First-principles data

## Y<sub>3</sub>Al<sub>5</sub>O<sub>12</sub> garnet, palladium interstitial (Pd<sub>i</sub>)
DD-RSH-CAM results
r<sub>min</sub>(Pd–O), charge state q = +4: 1.93 Å
r<sub>min</sub>(Pd–O), charge state q = +3: 1.86 Å
r<sub>min</sub>(Pd–O), charge state q = +2: 1.89 Å
r<sub>min</sub>(Pd–O), charge state q = +1: 1.96 Å
r<sub>min</sub>(Pd–O), charge state q = 0: 1.99 Å